Computed values

Calculations on AgLuS$_{2}$ (#166) with vdW-DF yield a lowest optical phonon at the zone centre (negative if imaginary) of 32.62 cm⁻¹.
Calculations on an isolated sheet of CrBr$_{3}$ (chromium tribromide) with GGA-PBE yield a lowest optical phonon at the zone centre (negative if imaginary) of 63.80 cm⁻¹.
With PBE+D4, we obtain for c-boron nitride (+3% [111] uniaxial strain, lateral dimensions fixed) a lowest optical phonon at the zone centre (negative if imaginary) of 950.6 cm⁻¹.
Calculations on Fe2Pt3Ni3 (Cmmm) with MACE-MPA-0 (machine-learned potential) yield a lowest optical phonon at the zone centre (negative if imaginary) of 88.46 cm⁻¹.
Calculations on LiRhAl$_{2}$ (#225) with GGA-PBE yield a lowest optical phonon at the zone centre (negative if imaginary) of 202.3 cm⁻¹.
Calculations on PbZnSe2 (R-3m) with GGA-PBEsol yield a lowest optical phonon at the zone centre (negative if imaginary) of 32.34 cm⁻¹.
Calculations on an isolated sheet of GaSe (gallium selenide) (biaxial strain ε$_{∥}$ = +1.6%) with MACE-MPA-0 (machine-learned potential) yield a lowest optical phonon at the zone centre (negative if imaginary) of 54.76 cm⁻¹.
With vdW-DF-cx, we obtain for AuAlNBr (#160) a lowest optical phonon at the zone centre (negative if imaginary) of -156.4 cm⁻¹.
Calculations on CoCu3 (Pmm2) with PET-OMat-S (machine-learned potential) yield a lowest optical phonon at the zone centre (negative if imaginary) of 107.3 cm⁻¹.
Calculations on Ga$_{4}$TeSe$_{2}$S (#156) (under biaxial strain of -1.5% in the (0001) plane) with PET-MAD-S 1.6+D3(BJ) (machine-learned potential) yield a lowest optical phonon at the zone centre (negative if imaginary) of 19.75 cm⁻¹.
Calculations on Ta$_{2}$NbCo$_{9}$ (#123) with GGA-PBE yield a lowest optical phonon at the zone centre (negative if imaginary) of 101.1 cm⁻¹.
Calculations on GaAl$_{2}$P$_{3}$ (#156) with GGA-PBEsol yield a lowest optical phonon at the zone centre (negative if imaginary) of 80.12 cm⁻¹ and a mean electronic relative permittivity of 9.047.
Calculations on W$_{2}$Mo$_{2}$BP (#4) with PET-MAD-S 1.6 (machine-learned potential) yield a lowest optical phonon at the zone centre (negative if imaginary) of 97.64 cm⁻¹.
With SevenNet-0 (machine-learned potential), we obtain for TaSi$_{5}$C$_{4}$Ge$_{2}$ (#156) a lowest optical phonon at the zone centre (negative if imaginary) of -28.69 cm⁻¹.
With GGA-PBEsol, we obtain for Fe2CoAl (P4/mmm) a lowest optical phonon at the zone centre (negative if imaginary) of 152.4 cm⁻¹.
Calculations on Be2Ge (Fm-3m) (+1.5% biaxial strain in the (110) plane) with GGA-PBEsol yield a lowest optical phonon at the zone centre (negative if imaginary) of 343.2 cm⁻¹.